Computed values

| crystal | case | theory | remark | initial-state Zn 1s binding-energy shift (relative to its element's mean in the defect-free film) [eV] | initial-state Zn 1s binding-energy shift (relative to the same atom without the defect) [eV] |
|---|---|---|---|---|---|
| a-InGaZnO4 cooled at a rate of 3 × 10¹² K/s | Zn atom (bonded to 5 O; 2.60 Å from the defect) at interstitial H (charge +1; as a hydroxyl; nearest metals Zn at 2.5 Å, Zn at 2.6 Å, In at 2.7 Å, Zn at 2.9 Å and Zn at 3.0 Å) | DFT-r2SCAN | not checked against measurements; a learned potential made the glass; without the cell's charged background, about 0.2 eV higher per unit of positive charge; with the core hole its sign may differ | 0.10 | 0.19 |